DFT results

compound	case	method	remark	result
hydroxylated monoclinic ZrO2 (-111) surface with a bridging OH density of 4.5 nm⁻²	reaction Ru(tmm)(CO)3 → Ru(tmm)(CO)2* + CO (Ru(tmm)(CO)3 = tricarbonyl(trimethylenemethane)ruthenium) at a full inhibitor layer of acetylacetone (enol) (bound by Hacac + OH* → C5H7O2* + H2O; 3.0 per nm²), less one molecule per cell,, slab cell with a surface area of 1.33 nm²	rev-vdW-DF2//r²SCAN+rVV10	not checked against measurements; a spectator ligand has slipped on or left its metal; the reference layer relaxed to a lower form	TS energy relative to separated reactants 1.61 eV; energy barrier with respect to the adsorbed state 2.10 eV; ΔETS, inhibited minus uninhibited surface, each at its best site 0.69 eV; energy change of reaction from isolated reactants to adsorbed products 1.32 eV; reaction energy from the separated reactants to the separated products 1.44 eV
amorphous-like RuO2 layer on Ru(0001) with 3.8 surface OH per nm² (modelling Ru's native oxide)	reaction Ru(tmm)(CO)3 → Ru(tmm)(CO)2* + CO (Ru(tmm)(CO)3 = tricarbonyl(trimethylenemethane)ruthenium) at a full inhibitor layer of (dimethylamino)trimethylsilane (bound by SiMe3(NMe2) + H* → SiC3H9* + C2H7N; 2.5 per nm²), slab cell with a surface area of 1.57 nm²	r²SCAN+rVV10	not checked against measurements; a surface atom is drawn up, over an unknown barrier; from a constrained structure, not a true saddle; one patch of a glass that a learned potential made; the true top may be higher	TS energy relative to separated reactants 1.56 eV; energy barrier with respect to the adsorbed state 2.10 eV; ΔETS, inhibited minus uninhibited surface, each at its best site 1.23 eV
bare Ru(0001)	reaction HfCl4 → HfCl3* + Cl* at a full inhibitor layer of 3-hexyne (bound by hexyne → C6H9* + ½ H2; 3.2 per nm²), less one molecule per cell,, 1.57 nm² cell	optB88-vdW//r²SCAN+rVV10	not checked against measurements; the top may be a constrained point on the way into the layer	TS energy relative to separated reactants -0.18 eV; ΔETS, inhibited minus uninhibited surface, each at its best site 2.06 eV
methylated a-SiO2 (SiOCH model) with 2.8 Si-CH3 and 1.4 OH per nm²	reaction O-H* + MoCl5 → O-MoCl4* + HCl at a full inhibitor layer of bis(dimethylamino)dimethylsilane (bound by SiMe2(NMe2)2 + H* → SiC4H12N* + C2H7N; 0.7 per nm²), slab cell with a surface area of 1.45 nm²	rev-vdW-DF2//r²SCAN+rVV10	not checked against measurements; its electronic state is in doubt; one patch of a glass that a learned potential made; the slab may have a lower form	TS energy relative to separated reactants 1.54 eV; ΔETS, inhibited minus uninhibited surface, each at its best site 1.60 eV
clean (110) facet of W	reaction Mo(NtBu)2(NMe2)2 → Mo(NtBu)2(NMe2)* + NMe2* (Mo(NtBu)2(NMe2)2 = bis(tert-butylimido)bis(dimethylamido)molybdenum) at a full inhibitor layer of butanethiol (bound by BuSH → C4H9* + S* + ½ H2; 2.7 per nm²), less one molecule per cell,, slab cell with a surface area of 1.48 nm²	optB88-vdW//r²SCAN+rVV10	not checked against measurements	TS energy relative to separated reactants -0.56 eV; energy barrier with respect to the adsorbed state 0.74 eV; ΔETS, inhibited minus uninhibited surface, each at its best site 4.24 eV; energy change of reaction from isolated reactants to adsorbed products -0.79 eV
bare TiN(100)	reaction Ru(dmbd)(CO)3 → Ru(dmbd)(CO)2* + CO* (Ru(dmbd)(CO)3 = tricarbonyl(2,3-dimethylbutadiene)ruthenium) at a full inhibitor layer of acetylacetone (enol) (bound by Hacac → C5H7O2* + ½ H2; 3.4 per nm²), less one molecule per cell,, 1.78 nm² cell	r²SCAN+rVV10	not checked against measurements	TS energy relative to separated reactants 0.62 eV; ΔETS, inhibited minus uninhibited surface, each at its best site 1.61 eV; energy change of reaction from isolated reactants to adsorbed products -0.34 eV
OH-terminated amorphous HfO2 (6.7 OH nm⁻²)	reaction Hf(NMe2)4 → HfC8H24N4(H)* (in which the surface's O-H bond parts, with what it took from the surface in brackets; Hf(NMe2)4 = tetrakis(dimethylamido)hafnium) at a full inhibitor layer of pivalic acid (bound by tBuCOOH + OH* → C5H9O2* + H2O; 3.3 per nm²), less one molecule per cell,, slab cell with a surface area of 1.19 nm²	optB88-vdW//r²SCAN+rVV10	not checked against measurements; an unconfirmed saddle; one patch of a glass that a learned potential made	TS energy relative to separated reactants -0.61 eV; energy barrier with respect to the adsorbed state 0.75 eV; ΔETS, inhibited minus uninhibited surface, each at its best site 1.67 eV
Cu2O(100) with 5.6×10¹⁴ cm⁻² bridging OH (copper native oxide model)	reaction O-H* + Ru(cymene)(chd) → O-Ru(chd)(cymene·H)* (Ru(cymene)(chd) = (1,3-cyclohexadiene)(p-cymene)ruthenium), slab cell with a surface area of 1.43 nm²	optB88-vdW//r²SCAN+rVV10	r2SCAN+rVV10 missed its lab check on barriers; a lower path may exist	TS energy relative to separated reactants 0.49 eV
amorphous Al2O3 with 7.2 OH per nm²	reaction [CHO2]* + Mo(CO)6 → [CHO2]Mo(CO)5* + CO at a full inhibitor layer of HCOOH (bound by HCOOH + OH* → CHO2* + H2O; 4.5 per nm²), less one molecule per cell,, 1.11 nm² cell	optB88-vdW//r²SCAN+rVV10	not checked against measurements; an unconfirmed saddle; one patch of a glass that a learned potential made; the slab has a lower form	TS energy relative to separated reactants 0.54 eV; energy barrier with respect to the adsorbed state 1.35 eV
clean (110) facet of Mo	reaction Mo(MeCp)(CO)2(NO) → Mo(MeCp)(CO)2(NO)* (between the inhibitors; Mo(MeCp)(CO)2(NO) = dicarbonyl(methylcyclopentadienyl)(nitrosyl)molybdenum) at a full inhibitor layer of (dimethylamino)trimethylsilane (bound by SiMe3(NMe2) → SiC5H14N* + ½ H2; 2.0 per nm²), slab cell with a surface area of 1.54 nm²	rev-vdW-DF2//r²SCAN+rVV10	not checked against measurements; the inhibitors move aside, over an unknown barrier; the top may be a constrained point on the way into the layer	TS energy relative to separated reactants -0.08 eV; energy barrier with respect to the adsorbed state 0.35 eV
β-Si3N4(0001) with 6.0 OH/nm² and 6.0 NH/nm²	reaction N-H* + HfCl4 → N-HfCl3* + HCl, slab cell with a surface area of 1.50 nm²	HSE06-D3(BJ)//r²SCAN+rVV10	r2SCAN+rVV10 missed its lab check on barriers; a higher saddle may lie on the way; a lower path may exist; other bonds change too; the slab has a lower form	TS energy relative to separated reactants 1.03 eV
porous organosilicate glass (SiCOH) with two methyl groups to three Si (modelled as Si27C18O45H54)	reaction Si-CH3 + HF → Si-F + CH4 of one molecule with one Si-CH3 bond, at one 1.83 Å bond picked as typical, with the attacked Si bonded to 3 O and 1 C, and the leaving C to 3 H and 1 Si at angles of 110°, 110° and 112° to the bond	rev-vdW-DF2 on r²SCAN+rVV10 geometries	barely checked against measurements; the glass is a bond-switching model; probably about 0.2 eV too low, to judge by coupled cluster on molecules	TS energy (relative to the isolated molecule and bare glass) 1.44 eV; activation barrier ΔE‡ referenced to the molecule's most stable precursor state at the bond 1.85 eV
Cl-terminated Si(110)	reaction SiH2(g) + Cl* → SiH2Cl* (insertion in a surface bond) at a surface Si atom, lateral cell area of 1.25 nm²	rev-vdW-DF2//r²SCAN+rVV10	not checked against measurements; a structure isn't fully relaxed; includes the strain of a crowded layer	transition state energy with respect to the isolated reactants -0.09 eV
OH-terminated amorphous Ta2O5 (4.7 OH nm⁻²)	reaction O-H* + MoO2Cl2 → O-MoO2Cl* + HCl at a full inhibitor layer of trimethoxy(propyl)silane (bound by Si(nPr)(OMe)3 + H* → SiC5H13O2* + CH4O; 1.6 per nm²), less one molecule per cell,, slab cell with a surface area of 1.27 nm²	ωB97M-V//r²SCAN+rVV10	not checked against measurements; an unconfirmed saddle; one patch of a glass that a learned potential made; the slab has a lower form	TS energy relative to separated reactants -0.54 eV; energy barrier with respect to the adsorbed state 0.66 eV; ΔETS, inhibited minus uninhibited surface, each at its best site 0.57 eV
clean C54-TiSi2(001)	reaction HfCp2Cl2 → Hf(C5H5)Cl2* + C5H5* (with further changes of bonds; HfCp2Cl2 = dichlorobis(cyclopentadienyl)hafnium), slab cell with a surface area of 1.57 nm²	rev-vdW-DF2//r²SCAN+rVV10	r2SCAN+rVV10 missed its lab check on barriers; a higher saddle may lie on the way; other bonds change too; the saddle may be that of another motion; the slab has a lower form	TS energy relative to separated reactants -2.35 eV; largest Ea from a path minimum 0.02 eV
amorphous TiO2 with 4.1 OH per nm²	reaction O-[C3H9Si]* + HfCl4 → O-HfCl3* + [C3H9Si]Cl at a full inhibitor layer of (dimethylamino)trimethylsilane (bound by SiMe3(NMe2) + H* → SiC3H9* + C2H7N; 3.4 per nm²), less one molecule per cell,, 1.46 nm² cell	r²SCAN+rVV10	not checked against measurements; one patch of a glass that a learned potential made	TS energy relative to separated reactants -0.05 eV; energy barrier with respect to the adsorbed state 1.76 eV; energy change of reaction from isolated reactants to adsorbed products -0.90 eV; reaction energy from the separated reactants to the separated products 0.12 eV